Simulation summary

crystal & symmetry & case & functional & remark & result \\
\hline
argutite (GeO$_2$) & - & point defect $\mathrm{Tc_{Ge}}$, charge +1, spin 1, about C2h symmetry, nucleus: O with 1 Tc at 1.91 Å and 2 Ge at 1.91 to 1.95 Å, 1.91 Å from the atom with the most spin, mean of 2 alike & HSE06 & the ground state is unsure & isotropic part of the ¹⁷O hyperfine tensor 0.45 MHz; A$_{dip}$(¹⁷O) (A∥ = A$_{iso}$ + 2A_dip) 1.91 MHz; ¹⁷O quadrupolar coupling constant C$_Q$ 4.30 MHz; η 0.43; net spin within the atom's Voronoi cell 0.050 electrons; local p-channel spin population (PAW-sphere projection) 0.017 electrons \\
TiCpCl3 adsorbed on Al-terminated γ-TiAl(110) precovered with 6.6 H per nm² & - & 1.37 nm² cell & RPBE//rev-vdW-DF2 & the same calculation in rev-vdW-DF2 missed its lab check on clean surfaces; the layer rearranges into a lower form than its reference & chemisorption or physisorption energy (negative if bound) -0.66 eV \\
zinc-blende InP & - & ($\mathrm{O_{P}}$ + $\mathrm{Si_{In}}$) complex, charge +1, spin 1/2, about Cs symmetry, nucleus: P with 4 In at 2.54 to 2.57 Å, 2.54 Å from the atom with the most spin, mean of 2 alike & PBEsol on HSE06 geometries & this charge is never the stable one & net spin within the atom's Voronoi cell 0.048 electrons \\
halite-structured AlN with a cation-site Hf occupancy of 2.08% and an anion-site C occupancy of 2.08% & - & stress-free, one quasi-random Al47HfCN47 cell & r²SCAN+rVV10 & - & effective coordination number of Al 6.0; average bond distance of Al to its bonded neighbors 2.024 Å; effective coordination number of Hf 6.0; average bond distance of Hf to its bonded neighbors 2.122 Å; effective coordination number of N 6.0; average bond distance of N to its bonded neighbors 2.026 Å \\
H-terminated GaP(001)-(2×2) & - & reaction Mg(C5H5)2(g) + H* → MgC5H5* + C5H6(g) (exchange with a surface group; the molecule's C atom bonds to the surface group's H atom, and the rest of the molecule stays on the surface) at a surface P atom, one H on each dimer, 1.18 nm² cell & ωB97M-V//r²SCAN+rVV10 & not checked against measurements & activation barrier relative to the adsorbed state 1.10 eV; energy of the transition state above the separated reactants 0.24 eV; energy barrier of the reverse surface reaction, from adsorbed products 0.40 eV; energetic span of the reaction path, desorption included (largest rise from any state to a later one) 1.10 eV \\
reaction MoO2(acac)2* + O* → MoO2(CH3C(O)CHC(CH2)O)(acac)* + OH* on Mo(111) & - & acac: acetylacetonate & RPBE//rev-vdW-DF2 & this method puts whole depositions too far uphill & reaction energy with each species adsorbed separately -0.13 eV \\
(101)-oriented alpha-cristobalite SiO$_2$ with 4.9 Q3 Si-OH surface sites per nm² & - & band of the skeletal bend at N bonded to two C and Mo (mixed with the Mo-N stretch of N bonded to two C and Mo; one mode per cell) at the reacting site after the step O-H* + Mo(NtBu)2(NMe2)2 → O-Mo(NtBu)2(NMe2)* + HNMe2, 1.6 nm² cell & rev-vdW-DF2 & not checked against measurements; the product may have lower forms & IR band intensity per simulation cell (electric field along the surface normal) 0.1 km/mol \\
hydroxylated m-HfO$_2$(-111) with 2.3 terminal and 2.3 bridging OH per nm² & - & reaction O-SiH3* + H2O → O-SiH2(OH)* + H2 (co-reactant's ligand exchange; following O-H* + SiH3(NiPr2) → O-SiH3* + HNiPr2; the grafted Si is bonded to two O of the surface), 1.31 nm² cell & transition-state theory on r²SCAN+rVV10 & this method missed its lab check on barriers; a higher saddle may lie on the way; the barrier may be largely the molecule's release from another site & log10 of the reaction rate per free site (s⁻¹) from the gas phase at 1 Torr and 400 °C 4.8; lg(k/s⁻¹) for passage over the barrier from the adsorbed state at 100 °C -0.2; lg(k/s⁻¹) for passage over the barrier from the adsorbed state at 200 °C 2.6; lg(k/s⁻¹) for passage over the barrier from the adsorbed state at 300 °C 4.5; lg(k/s⁻¹) for passage over the barrier from the adsorbed state at 400 °C 5.9 \\
reaction Ir(C2H4)2(acac)* → Ir(C2H4)2* + acac* on Ir(111) precovered with 6.2 CH3 per nm² & - & 1.61 nm² cell, acac: acetylacetonate & RPBE//rev-vdW-DF2 & the reactant is unbound in this method, so this means little & transition-state energy relative to the adsorbed reactant 4.66 eV \\
monoclinic ZrO2 & P21/c & Cl on O's site next to Nb on Zr's site, charge -1, spin 1/2, on the O site with 3 Zr at a mean 2.09 Å, about C1 symmetry, nucleus: Zr with 6 O at 2.03 to 2.26 Å and 1 Cl at 2.61 Å, 3.62 Å from the atom with the most spin & PBEsol on HSE06 geometries & hardly checked against measurements for such a metal; the isotropic part is numerically unsure by about 3 MHz; the isotropic part lacks core polarization & isotropic component of the ⁹¹Zr hyperfine tensor -14.5 MHz \\
the reaction H2* + Cl* → HCl* + H* on Si-terminated tetragonal WSi2(112) precovered with 8.0 Cl per nm² & - & 1.24 nm² cell & RPBE//rev-vdW-DF2 & the layer has a lower arrangement that the search missed; the barrier may be too high, as the path starts above the reactants' lowest state; the surface itself rearranges; may include a further rebuilding of the surface; DFT didn't follow the whole path & ΔΔE_TS (covered − clean, each vs. gas phase) 1.82 eV \\
parallel bilayer of CdCl$_2$ on SnSe$_2$ midway between AbC AbC and AbC BcA stacking & - & sites lettered from the bottom, anions in capitals, strained to a common lattice & optB86b-vdW & not checked against measurements; sensitive to the choice of valence shells & total energy relative to the AbC AbC-stacked bilayer 15.38 meV per unit cell; interlayer spacing d (between the facing atomic planes) 3.200 Å \\
gaseous c-C3H6 & - & name: cyclopropane & binary-encounter-Bethe (BEB) theory on G0W0 levels//ωB97X-D3(BJ) & not checked against measurements & total ionization cross section at an incident electron energy of 12 eV 0.197 Å²; total ionization cross section at an incident electron energy of 15 eV 1.05 Å²; total ionization cross section at an incident electron energy of 20 eV 2.80 Å²; total ionization cross section at an incident electron energy of 30 eV 5.63 Å²; total ionization cross section at an incident electron energy of 50 eV 7.89 Å²; total ionization cross section at an incident electron energy of 70 eV 8.34 Å² \\
interstitial O atom in the vicinity of the SiO$_2$/Si$_3$N$_4$ interface & - & 1.5 Å into the amorphous Si3N4 from interface 2, bonded to 3 Si at charge +2, bonded to 2 Si at charge -2 & HSE06 & one site in one model; the defect moves or rebonds away from this site; its depth differs with its charge; this method missed its lab check & thermodynamic charge-state transition energy (0/-2) measured from the valence band top of amorphous Si$_3$N$_4$ 2.00 eV; energy from the 0/-2 transition level up to the amorphous Si$_3$N$_4$ CBM 2.45 eV; thermodynamic charge-state transition energy (0/-2) measured from the valence band top of amorphous SiO$_2$ 4.33 eV; energy from the 0/-2 transition level up to the amorphous SiO$_2$ CBM 3.14 eV \\
ScAl & Pm-3m & La migration by the vacancy mechanism, on Sc's site, paired with a vacancy of Sc & RPBE on r²SCAN geometries & the same calculation in r2SCAN missed its lab check; the whole cell distorts, so it may depend on the cell's size; may not be converged with the cell's size; an upper bound & activation energy of diffusion at a fixed vacancy concentration 1.39 eV \\
TiSi & Pnma, #62 & vacancy-assisted Os migration, on Ti's site, paired with a vacancy of Ti, axes b < c < a & PBEsol on r²SCAN geometries & not checked against measurements; activation energies built on it missed their lab check & diffusion barrier along [010] 3.31 eV; upper bound on the 3D migration barrier 3.80 eV; maximum saddle-point energy of the dopant-moving jumps, with the lowest dopant–vacancy pair as zero 2.93 eV \\
amorphous In-Zn oxide (In:Zn = 5:1) & - & O atom (bonded to 4 In; 2.87 Å from the defect) at an O vacancy holding one H (charge +1; as H on metal; the missing O was bonded to 1 In and 2 Zn; nearest metals Zn at 1.8 Å, Zn at 1.9 Å, In at 2.0 Å, In at 3.2 Å and In at 3.7 Å) & r²SCAN & not checked against measurements; a learned potential made the glass; without the cell's charged background, about 0.2 eV higher per unit of positive charge; with the core hole its sign may differ & initial-state O 1s binding energy relative to the average for oxygen in the defect-free film 0.13 eV; initial-state O 1s core-level shift (CLS) from the same atom's binding energy in the pristine structure 0.27 eV \\
TiO$_2$ (anatase, (101) surface, no adsorbates) & - & ordered monolayer of the carboxylic acid C12H25NO2 (R-COOH → RCOO* + H*, R = 11-aminoundecyl, H* on a surface anion), 5.17 molecules per nm², 2 per cell & BEEF-vdW on rev-vdW-DF2 geometries & this kind of calculation missed its lab check; such changes were mostly too negative & work function shift ΔΦ on coating (vacuum-level step, excluding band bending) -0.34 eV \\
elementary step Ta(CH$_3$)$_2$(NH$_3$)Cl$_2$* → Ta(CH$_3$)$_2$(NH$_2$)Cl$_2$* + H* on the N-terminated (10-11) surface of ε-phase TaN & - & - & harmonic transition-state theory on rev-vdW-DF2 & this method missed its lab check on barriers; a bond is so stretched that an adsorbate may be little more than its pieces; further bonds break past the saddle & 300 °C reverse rate constant per site at unit coverages, log10(k/s⁻¹) -5.7 \\
amorphous-phase ZrSiO$_4$ & - & one Kr atom, at one cell's lowest site, centred 2.75 Å from the nearest atom of the undisturbed glass, closest contact Kr to O 2.93 Å & r²SCAN+rVV10 & not checked against measurements; a learned potential made the glass & solution energy (relative to the free gas, negative if bound) -0.02 eV; zero-point energy (ZPE) contribution to the energy of solution 0.01 eV \\
reaction Ru(EtCp)(dmpd)(g) + 29/2 O2(g) → Ru(s) + 14 CO2(g) + 9 H2(g) + H2O(g) & - & dmpd: 2,4-dimethylpentadienyl & optB88-vdW//rev-vdW-DF2 & this method missed its lab check, putting depositions too far uphill & electronic energy change of the reaction, ΔE -57.04 eV; reaction free energy ΔG(T = 200 °C, p$_i$ = 1 bar for each gas) -62.94 eV; reaction free energy ΔG(T = 300 °C, p$_i$ = 1 bar for each gas) -63.91 eV; reaction free energy ΔG(T = 400 °C, p$_i$ = 1 bar for each gas) -64.90 eV \\
bixbyite In2O3 & Ia-3 & Ga on In's site next to interstitial O, in its lowest form at each charge & HSE06 & the supercell may bias an open shell's anisotropy; not checked against measurements & lower bound over defect orientations of the formation energy change per unit tensile biaxial strain in the (001) plane, charge +1, Fermi level at VBM -40 meV/%; max. slope of formation energy vs. (001) biaxial tensile strain across orientational variants of the defect, q = +1, E$_F$ = VBM 22 meV/%; strain sensitivity of the defect formation energy under [110] uniaxial tensile stress, signed minimum over orientations (q = +1, Fermi level at VBM) -60 meV/%; maximum strain derivative of the defect formation energy over orientations, uniaxial tension along [110], charge state +1, Fermi level at the VBM 33 meV/% \\
hexagonal La$_2$O$_3$ & P-3m1, #164 & point defect $\mathrm{Cr_{La}}$, charge -2, spin 5/2, about C1 symmetry, nucleus: Cr with 2 O at 2.03 Å, part of the defect and with the most spin & DD-PBE0 on HSE06 geometries & not checked against measurements; this charge is never the stable one; the ground state is unsure & ⁵³Cr quadrupolar coupling constant C$_Q$ 30.8 MHz \\
otherwise uncovered silicon (001) surface with 2×1 periodicity & - & reaction SiHCl2* → SiCl2* + H* (decomposition of an adsorbed fragment; the group's H moves to a surface Si atom that is three or more bonds from its site, and its Si atom bonds to a surface Si atom that is bonded to its site) at neighbouring atoms of two dimers in one row (Si-SiHCl2 and Si-H), 2.36 nm² cell & r²SCAN+rVV10 & the reference surface isn't in its lowest form; the reference surface relaxed to a lower form & ZPE contribution to the activation energy -0.11 eV; zero-point energy correction to the reaction energy 0.00 eV \\
substitutional Re on the Ti site in amorphous Ru$_{50}$Ti$_{50}$ & - & mean over sites & PBEsol on r²SCAN geometries & not checked against measurements; a learned potential made the glass; only 1 site gave a value & formation energy of the substitutional atom, bulk Re and Ti references 1.02 eV \\
beta-Ga$_2$O$_3$ & - & ($\mathrm{Fe_{Ga}}$ + $\mathrm{Zn_{Ga}}$) complex, charge +2, spin 3, on the Ga site with 4 O at a mean 1.84 Å and the Ga site with 6 O at a mean 2.00 Å, about C1 symmetry, nucleus: Ga with 4 O at 1.82 to 1.87 Å, 6.59 Å from the atom with the most spin & DD-PBE0 on HSE06 geometries & the ground state is unsure; the isotropic part lacks core polarization & isotropic hf interaction constant a of ⁶⁹Ga -10.6 MHz; dipolar hyperfine coupling T(⁶⁹Ga) (A∥ = A$_{iso}$ + 2T) 0.18 MHz \\
a regular Si-O bond near the interface of amorphous Y2O3 on amorphous SiO2 & - & 0.7 Å into the amorphous SiO2 from interface 1, total charge 0, reaction: Si-O + H2 → Si-H + H-O & RPBE & one path at one site in one model; may include a change elsewhere in the stack; not checked against measurements & energy of the initial state with respect to the neutral site plus free H$_2$ 0.75 eV; transition-state energy relative to the isolated neutral site and gas-phase H$_2$ 2.01 eV; final-state energy, E$_{FS}$, with the bare neutral site and H$_2$ in the gas phase as the energy zero 0.73 eV \\
amorphous multicomponent oxide with In, Ga and Zn cations in a mole ratio of 2:1:3 & - & O atom (of a hydroxyl; neighbours Ga at 1.90 Å (which has 4 O), In at 2.61 Å (6 O); H at 0.984 Å; 0.98 Å from the defect) at interstitial H (charge +1; as a hydroxyl; nearest metals Ga at 2.4 Å, In at 2.6 Å, In at 2.7 Å, In at 2.8 Å and In at 3.1 Å) & r²SCAN with a full core hole & such values missed their lab check; a learned potential made the glass & O K-edge NEXAFS onset shift referenced to the same atom without the defect 1.77 eV; ΔE$_{centroid}$ (O K-edge XAS, relative to the same atom without the defect) 1.02 eV \\
fluorinated α-Al$_2$O$_3$(0001) with 10.2 F/nm² & - & reaction Al* + 3 F* + 3 H(Me2amd)(g) → Al vacancy + Al(Me2amd)3(g) + 3 HF(g) (Me2amd = N,N'-dimethylacetamidinate) at a top Al atom (originally bonded to 3 F and 3 O), in a rebuilt form of the surface, 1.37 nm² cell & HSE06-D3(BJ)//r²SCAN+rVV10 & r2SCAN+rVV10 missed its lab check on which materials etch; the surface has many rebuilt forms, and lower ones may exist & ΔE$_{rxn}$ per atom removed (overall reaction) 5.29 eV \\
zircon-type HfSiO$_4$ & - & point defect $\mathrm{Au_{Hf}}$ & r²SCAN with HSE06 band edges & spin-orbit coupling matters here, and is left out; less sure for a partly filled d or f shell; the host's gap may be too narrow & (+/0) charge transition level above the VBM 0.89 eV; (+/0) charge transition level below the CBM 6.35 eV; (0/-) charge transition level above the VBM 1.81 eV; (0/-) charge transition level below the CBM 5.44 eV; (-/2-) charge transition level above the VBM 2.89 eV; (-/2-) charge transition level below the CBM 4.35 eV \\
OsAl & Pm-3m, #221 & P trapped at a vacancy of Al, P next to 8 Os and 6 Al & r²SCAN & not checked against measurements; the lone vacancy reconstructs, with one Os atom moved from its own site to a site of Al & binding energy of interstitial phosphorus to the vacancy excluding ZPE (positive for attraction) 6.53 eV; E$_{bind}$(P_i–vacancy) incl. ZPE (attraction positive) 6.58 eV \\
gas-phase dissociative ionization e⁻ + ZnMe(OAc) → ZnMe⁺ + OAc + 2 e⁻ & - & - & CCSD(T)//ωB97X-D3(BJ) & not checked against measurements & thermochemical threshold at 0 K 12.03 eV \\